| Formula | Case | Functional | Remark | QTAIM charge of Bi [e] | Volume of the Bader basin of Bi [Å^3] | Magnetic moment of Bi [Bohr magnetons] | Separation of the bismuth atom from its closest neighbor [Å] |
|---|---|---|---|---|---|---|---|
| Bi substituted at the Mo position in non-crystalline Mo2C | mean over sites | r2SCAN meta-GGA | a learned potential made the glass | -0.14 | 20.3 | 0 | 2.72 |
| Bi on Ru's site in amorphous Ru72B28 | mean over sites | r2SCAN meta-GGA | a learned potential made the glass | 0.51 | 17.3 | 0 | 2.59 |